When a Sb-for-Te substitution (SbTe) in sodium ditellurite (C2/c, monoclinic) (at (0.19, 0.41, 0.45), Wyckoff 8f) is calculated with DD-RSH-CAM, the (+/0) donor level above the valence band is 1.83 eV, the (+/0) donor level below the conduction band is 3.56 eV, the (0/-) acceptor level above the valence band is 1.93 eV and the (0/-) acceptor level below the conduction band is 3.47 eV.
We ran r2SCAN+rVV10 with HSE06 band edges on Nb on Li's site in LiNbCl6 (R-3) (remark: further charges may be stable; The perfect crystal gains by a distortion that a defect or a carrier set off in another calculation, so it is probably unstable at 0 K, and these numbers are for the undistorted form) and found that its spectral width of the emission at room temperature (h⁺ capture, initial q = +3) is 0.55 eV.
When a Sr vacancy (VSr) in monoclinic strontium metaniobate is calculated with HSE06 hybrid DFT, the (3+/2+) triple donor level above the valence band is 1.10 eV, the (3+/2+) triple donor level below the conduction band is 3.43 eV, the (2+/+) double donor level above the valence band is 1.27 eV and the (2+/+) double donor level below the conduction band is 3.27 eV.
When a (11-20)-oriented Ga3VO7 surface (R3m, rhombohedral) (outermost layer GaO, subsurface O) is calculated with r2SCAN meta-GGA, the outward shift δz of outer Ga atoms with respect to mid-slab is -0.38 angstrom and the outward shift δz of outer O atoms with respect to mid-slab is -0.05 angstrom.
When a (001)-oriented Ta3S5 surface (P1, triclinic) (outermost layer S, subsurface S, Ta and S) is calculated with r2SCAN meta-GGA, the work function Φ is 5.08 eV.
When a (110)-oriented Ti4CO surface (I41md, tetragonal) (outermost layer 2 Ti, subsurface CO) is calculated with r2SCAN meta-GGA, the work function Φ is 3.37 eV.
When a C-for-O substitution (CO) in chekhovichite (Bi2Te2O5(TeO3)2) (Wyck. 4e, frac. coords [0.24, 0.17, 0.39]) is calculated with r2SCAN with HSE06 band edges, the ZPL energy for electron capture by the +3 charge state is 2.10 eV, the relaxation energy for electron capture in charge state +3 is 0.73 eV, the mean energy of the phonons coupled to electron capture by a center of charge +3 is 69 meV, the classical barrier for nonradiative electron capture in the +3 charge state is 0.65 eV, the emission maximum assuming radiative electron capture by a center of charge +3 is 1.37 eV and the FWHM at room temperature of the luminescence from electron capture by a centre of charge +3 is 0.56 eV.
When a (20-1)-oriented Rb2WCl6 surface (C2/m, monoclinic) (outermost layer RbCl3, subsurface W, from the bulk band edges) is calculated with HSE06 hybrid DFT, the EA is 4.34 eV.